{"formula": "orthorhombic TiVW", "sg": "Imma", "xc": "PET-OMat-S (machine-learned potential)", "remark": "without LO-TO splitting", "highest-frequency Γ mode without LO–TO splitting [cm⁻¹]": 366}
{"formula": "Li2BiH5", "sg": "I4/m", "xc": "SevenNet-l3i5+D3(BJ) (machine-learned potential)", "remark": "doubtful: it relaxed to a cell whose proportions differ from the given one's by over 8%", "cell volume per atom [Å³ per atom]": 11.2}